Ti9In2Ga in No. 123; r2SCAN; Ti–Ga nearest-neighbor distance: 2.86 Å; shortest Ti–Ti bond length: 2.86 Å; Ti–In nearest-neighbor distance: 2.95 Å
Mg5Rh2AgBi2 in No. 127; r2SCAN; Mg–Rh nearest-neighbor distance: 2.60 Å; Rh–Bi nearest-neighbor distance: 2.84 Å; Mg–Ag nearest-neighbor distance: 2.89 Å